DFT results

compound  functional  minimum incident electron energy to displace an atom [keV]  E<sub>f</sub>(FP) [eV]  return barrier E<sub>b</sub> [eV]  pair relaxation volume [Å^3]
Cd knocked out of AlAs at −1.5% strain  VASP (LDA)  332  3.88  0.444  -10.2